DFT results

| formula | space group | case | method | remark | result |
|---|---|---|---|---|---|
| Mg2Ge2AsP3 | C2 | face: (1 1 -1) | a search for surface states (r²SCAN) | - | computed portion of the bandgap spanned by surface states 0.61 eV; computed extension of filled surface states into the gap from the valence band edge 0.00 eV; computed extent of unoccupied surface states into the band gap 0.61 eV |
| AlAsSeZn | Pmn21 | - | a search for surface states (r²SCAN) | - | computed portion of the bandgap spanned by surface states 0.01 eV; computed extension of filled surface states into the gap from the valence band edge 0.01 eV; computed extent of unoccupied surface states into the band gap 0.00 eV |
| O6Sn3W | C2/c | - | a search for surface states (r²SCAN) | - | computed portion of the bandgap spanned by surface states 0.00 eV; computed extension of filled surface states into the gap from the valence band edge 0.00 eV; computed extent of unoccupied surface states into the band gap 0.00 eV |
| AlInO3 | P63/mmc | face: (1 0 0), atoms: as cut | a search for surface states (r²SCAN) | - | computed portion of the bandgap spanned by surface states 2.05 eV; computed extension of filled surface states into the gap from the valence band edge 0.88 eV; computed extent of unoccupied surface states into the band gap 1.17 eV |
| orthorhombic calcium titanium oxide | - | face: (0 1 0) | a search for surface states (r²SCAN) | - | computed portion of the bandgap spanned by surface states 1.06 eV; computed extension of filled surface states into the gap from the valence band edge 1.06 eV; computed extent of unoccupied surface states into the band gap 0.00 eV |
| Cu2S2SiTe2Zn | C2 | face: (3 0 -1) | a search for surface states (r²SCAN) | - | computed portion of the bandgap spanned by surface states 0.69 eV; computed extension of filled surface states into the gap from the valence band edge 0.01 eV; computed extent of unoccupied surface states into the band gap 0.68 eV |
| Be2GeP4Sn | I-4 | face: (1 0 0) | a search for surface states (r²SCAN) | may differ on a face or cut of like energy | computed portion of the bandgap spanned by surface states 0.00 eV; computed extension of filled surface states into the gap from the valence band edge 0.00 eV; computed extent of unoccupied surface states into the band gap 0.00 eV |
| PtSnTe | P213 | - | a search for surface states (r²SCAN) | may differ on a face or cut of like energy; a narrow gap among heavy atoms, without spin-orbit coupling | computed portion of the bandgap spanned by surface states 0.17 eV |
| h-yttrium indium oxide | - | face: (1 1 0), atoms: as cut | a search for surface states (r²SCAN) | - | computed portion of the bandgap spanned by surface states 0.94 eV; computed extension of filled surface states into the gap from the valence band edge 0.54 eV; computed extent of unoccupied surface states into the band gap 0.40 eV |
| BaCuLaTe3 | Pnma | face: (0 0 1) | a search for surface states (r²SCAN+rVV10) | - | computed portion of the bandgap spanned by surface states 0.15 eV; computed extension of filled surface states into the gap from the valence band edge 0.13 eV; computed extent of unoccupied surface states into the band gap 0.02 eV |
| Ga2GeN4Zn | Pmn21 | face: (0 1 0) | a search for surface states (r²SCAN) | may differ on a face or cut of like energy | computed portion of the bandgap spanned by surface states 0.46 eV; computed extension of filled surface states into the gap from the valence band edge 0.29 eV; computed extent of unoccupied surface states into the band gap 0.17 eV |
| CuO3Ta | R-3c | - | a search for surface states (r²SCAN) | - | computed portion of the bandgap spanned by surface states 0.00 eV; computed extension of filled surface states into the gap from the valence band edge 0.00 eV; computed extent of unoccupied surface states into the band gap 0.00 eV |